Simulation summary

Within GFN1-xTB (tight binding), SiC3 [P-4m2] is found to have a bulk modulus of 314 GPa.
CoCu3 [R-3m] was studied in MACE-MPA-0 (machine-learned potential), where its bulk modulus equals 139 GPa.